Al<sub>4</sub>Ga<sub>2</sub>PAs<sub>2</sub>Sb<sub>3</sub> [Pm] | PBE | conduction-band effective mass 0.07 mₑ
YScInAlN<sub>4</sub> [Pm] | vdW-DF | conduction-band effective mass 0.37 mₑ
3R-MoS<sub>2</sub>, ultrathin sheet, 3 layers | r2SCAN+D3(BJ) | conduction-band effective mass 0.44 mₑ
ordered InSe<sub>0.5</sub>S<sub>0.5</sub> [R3m], ultrathin sheet, 4 layers | rVV10 | conduction-band effective mass 0.15 mₑ
CdMnCl4 [C2/m] | LDA (remark: doubtful) | conduction-band effective mass 1.86 mₑ
ordered MgIn<sub>0.5</sub>Al<sub>1.5</sub>O<sub>4</sub> [Cm] | PBE | conduction-band effective mass 0.33 mₑ
ordered Si<sub>0.75</sub>Ge<sub>2.25</sub>N<sub>4</sub> [P1] | LDA | conduction-band effective mass 0.34 mₑ
GeSn2S3Se3 [Cm], sheet, 2 layers | LDA | conduction-band effective mass 0.32 mₑ
Cs<sub>8</sub>BaPbBr<sub>12</sub> [R-3] | PBE (remark: doubtful) | conduction-band effective mass 2.00 mₑ
In2Ga2P2SbAs [Pm] | r2SCAN+D3(BJ) | conduction-band effective mass 0.07 mₑ
ordered In<sub>0.5</sub>Ga<sub>0.5</sub>Se [Pm] | LDA (remark: doubtful: the gap is so narrow that the bands may be inverted) | conduction-band effective mass 0.06 mₑ
GaLu2InO6 [R3] | PBEsol | conduction-band effective mass 0.34 mₑ
2H-WSSe, ultrathin sheet, 3 layers | PBE+D3(BJ) | conduction-band effective mass 0.59 mₑ
ordered Sc<sub>0.5</sub>In<sub>0.5</sub>N [C2/m] | LDA (remark: doubtful) | conduction-band effective mass 0.63 mₑ
ordered MgBr<sub>0.5</sub>Cl<sub>1.5</sub> [Cm] | PBE+D3(BJ) | conduction-band effective mass 0.35 mₑ
SiGeCOS [Cc] | PBE (remark: doubtful) | conduction-band effective mass 0.63 mₑ
ordered CdSe<sub>0.25</sub>S<sub>0.75</sub> [P-43m] | PBE+D4 | conduction-band effective mass 0.10 mₑ
HfS<sub>3</sub> [P2<sub>1</sub>/m], ultrathin sheet, 1 layer | GLLB-SC | conduction-band effective mass 0.44 mₑ
BN [P-6m2], ultrathin sheet, 5 layers | LDA | conduction-band effective mass 0.52 mₑ
ordered W<sub>0.5</sub>Mo<sub>0.5</sub>SSe [Pm] | LDA (remark: doubtful) | conduction-band effective mass 0.56 mₑ
SnPtS<sub>2</sub>Se<sub>2</sub> [P2/m], ultrathin sheet, 1 layer | GLLB-SC | conduction-band effective mass 0.49 mₑ
ordered AlP<sub>0.5</sub>As<sub>0.5</sub> [Cm] | PBEsol (remark: doubtful) | conduction-band effective mass 0.31 mₑ
InAl<sub>2</sub>PAs<sub>2</sub> [I-4m2] | PBEsol | conduction-band effective mass 0.11 mₑ
FePdAs2Se2 [P21] | PBEsol (remark: doubtful: the gap is so narrow that the bands may be inverted) | conduction-band effective mass 0.29 mₑ
ordered InSe<sub>0.75</sub>S<sub>0.25</sub> [C2/m], ultrathin sheet, 2 layers | revPBE+D3 | conduction-band effective mass 0.19 mₑ
InAlS<sub>3</sub> [R3c] | PBE | conduction-band effective mass 0.13 mₑ
spinel CdIn<sub>2</sub>O<sub>4</sub> [Fd-3m] | LDA | conduction-band effective mass 0.16 mₑ
TeMoO<sub>6</sub> [P4mm] | PBEsol | conduction-band effective mass 0.36 mₑ
ordered In<sub>0.25</sub>Ga<sub>0.75</sub>P [Cm] | PBEsol | conduction-band effective mass 0.11 mₑ
Sr<sub>2</sub>CdSi<sub>2</sub>O<sub>7</sub> [P-42<sub>1</sub>m] | PBEsol | conduction-band effective mass 0.44 mₑ
Cs3Rb3Au2Ge8 [Pmm2] | PBEsol | conduction-band effective mass 0.55 mₑ
tetradymite-type Sb<sub>2</sub>SeTe<sub>2</sub>, ultrathin sheet, 2 layers | RPBE+D3(BJ) | conduction-band effective mass 0.10 mₑ